Calculated properties

When the Zr(Hf) defect in HfCoAl2 (#123) (1 of 8 replaced) is calculated with r2SCAN+rVV10, the average DOS within approximately ±0.4 eV of the Fermi level is 0.505 states/eV per atom and the maximum spin magnetic moment on a single atom is 0.851 μ_B. When the (110) surface of Tl4ZrTe4 (C2/m) (4.0 Å film) is calculated with r2SCAN, the surface energy σ is 0.4 J m⁻².